Computed values

r2SCAN+SOC run on Nb2MoN3 in Cmcm finished: density of states within about 0.4 eV of the Fermi level = 0.327 states/eV per atom
optB88-vdW run on TiPt2Se6 in P-3m1 finished: density of states within about 0.4 eV of the Fermi level = 0.289 states/eV per atom
rSCAN run on MoAlB MAB phase in Cmcm finished: density of states within about 0.4 eV of the Fermi level = 0.213 states/eV per atom
DFT-PBE run on Si3GeSn2 in P3m1, P substitutional on Sn (PSn) (next to 4 Si), 25% P (remark: doubtful) finished: density of states within about 0.4 eV of the Fermi level = 0.157 states/eV per atom
DFT-r2SCAN run on Ti2Ru2IrRhAl2 in I4mm finished: density of states within about 0.4 eV of the Fermi level = 0.247 states/eV per atom
DFT-PBE run on PbGe in F-43m finished: density of states within about 0.4 eV of the Fermi level = 0.173 states/eV per atom
DFT-PBEsol run on TaMo3S8, 2D sheet (remark: doubtful) finished: density of states within about 0.4 eV of the Fermi level = 0.308 states/eV per atom
DFT-PBE run on Ga3Li in R-3m, neutral Ga-on-Li antisite defect (GaLi), under -1.6% of biaxial strain in the (111) plane, 36-atom cell finished: density of states within about 0.4 eV of the Fermi level = 0.343 states/eV per atom
DFT-PBE run on TaMoN2 in P-3m1 finished: density of states within about 0.4 eV of the Fermi level = 0.395 states/eV per atom, shear modulus (Hill average) = 212.5 GPa, Young's modulus (Hill average) = 526.4 GPa, elastic constant C11 = 541.2 GPa, elastic constant C12 = 222.6 GPa, elastic constant C13 = 187.2 GPa
DFT-r2SCAN run on TiW7 in Cmmm, Ta substitutional on W (TaW) (site 1 of 4), 14.3% Ta finished: density of states within about 0.4 eV of the Fermi level = 0.640 states/eV per atom
revTPSS run on HfRh3 in Pm-3m finished: density of states within about 0.4 eV of the Fermi level = 0.835 states/eV per atom
DFT-PBEsol run on face-centered cubic Ru finished: density of states within about 0.4 eV of the Fermi level = 1.075 states/eV per atom, shear modulus (Hill average) = 198.2 GPa, Young's modulus (Hill average) = 498.7 GPa, elastic constant C11 = 520.4 GPa, elastic constant C12 = 256.0 GPa, elastic constant C44 = 259.9 GPa; vs experimental value: Ru (P63/mmc): shear modulus = 168.6 GPa; Ru (hcp, P63/mmc): Young's modulus = 414 GPa (293 K, static)
DFT-PBEsol run on CdSnAs2 in R-3m, Al substituting for Sn, 1 in 7 finished: density of states within about 0.4 eV of the Fermi level = 0.512 states/eV per atom
DFT (LDA) run on TiNbCN in P3m1, W substitutional on Ti (WTi), 1 in 9 finished: density of states within about 0.4 eV of the Fermi level = 0.346 states/eV per atom
SCAN run on Si4Ge3Sn in P3m1, Al substituting for Si (next to 4 Si), 25% Al finished: density of states within about 0.4 eV of the Fermi level = 0.234 states/eV per atom
r2SCAN+D3(BJ) run on ZrMo3Te8 in Pm, Br substitutional on Te (BrTe) (site 3 of 8), 1 in 16 finished: density of states within about 0.4 eV of the Fermi level = 0.484 states/eV per atom
DFT-PBEsol run on Zr2TiN3 in Immm finished: density of states within about 0.4 eV of the Fermi level = 0.385 states/eV per atom
DFT-PBEsol run on Zr2TiNbSi4 in Pm finished: density of states within about 0.4 eV of the Fermi level = 0.427 states/eV per atom
DFT-r2SCAN run on Pt2Al3 in P-3m1, neutral Pt-on-Al antisite (6-fold site), under -0.8% of biaxial strain in the (0001) plane, 45-atom cell finished: density of states within about 0.4 eV of the Fermi level = 0.215 states/eV per atom
DFT (LDA) run on YFe2Si2 in I4/mmm, In substituting for Si, 1 in 10 finished: density of states within about 0.4 eV of the Fermi level = 0.933 states/eV per atom, net spin moment of the cell = 0.000 μB, largest spin moment on one atom = 0.000 μB
DFT-r2SCAN run on WP in P-6m2 finished: density of states within about 0.4 eV of the Fermi level = 0.346 states/eV per atom
DFT (LDA) run on In5N2As3 in Cm, Hg substitutional on In (HgIn) (site 2 of 5), 1 in 15 finished: density of states within about 0.4 eV of the Fermi level = 0.163 states/eV per atom
DFT-PBE run on C15 NbCr2 in Fd-3m, neutral Cr-on-Nb antisite defect (CrNb), 24-atom cell finished: density of states within about 0.4 eV of the Fermi level = 1.063 states/eV per atom, spin polarisation near the Fermi level = 13.03 %, net spin moment of the cell = 3.442 μB, largest spin moment on one atom = 2.271 μB
DFT-PBE run on Si2CGe in R3m, neutral Ge-on-Si antisite defect (GeSi) (4-fold site), under +0.5% of biaxial strain in the (0001) plane (on the ordered crystal's own axes), 28-atom cell finished: density of states within about 0.4 eV of the Fermi level = 0.202 states/eV per atom
DFT-PBE run on ordered Hf0.5Zr0.5C in R-3m, neutral Zr-on-Hf antisite defect (ZrHf), 28-atom cell finished: density of states within about 0.4 eV of the Fermi level = 0.153 states/eV per atom
DFT-r2SCAN run on BiSbTa2Se8, sheet finished: density of states within about 0.4 eV of the Fermi level = 0.224 states/eV per atom
DFT-r2SCAN run on ZrTaS4 in P-3m1 finished: density of states within about 0.4 eV of the Fermi level = 0.305 states/eV per atom
WC run on FeCo2Ni in P4/mmm finished: density of states within about 0.4 eV of the Fermi level = 1.058 states/eV per atom, spin polarisation near the Fermi level = -31.74 %, largest spin moment on one atom = 2.590 μB
DFT-PBEsol run on ordered Sn0.25Ge0.75 in R3m finished: density of states within about 0.4 eV of the Fermi level = 0.084 states/eV per atom
r2SCAN+SOC run on HfTiSiGe in P1 finished: density of states within about 0.4 eV of the Fermi level = 0.365 states/eV per atom
DFT-r2SCAN run on SnWO4 in I4_1md finished: density of states within about 0.4 eV of the Fermi level = 0.500 states/eV per atom
DFT (LDA) run on HfTe2 in P-3m1, Ti substituting for Hf, 1 in 9 finished: density of states within about 0.4 eV of the Fermi level = 0.326 states/eV per atom